DFT results

compound  symmetry  system  functional  formation energy [eV]
BaGaAl  P3m1, No. 156  neutral missing aluminum atom (VAl), 54-atom cell, from the pure elements  MACE-MPA-0 (machine-learned potential)  1.2
Hg2ZnSe3  P3m1, No. 156  neutral missing selenium atom (VSe) (next to 3 Hg and 1 Zn), 24-atom cell, from the pure elements  r²SCAN  1.9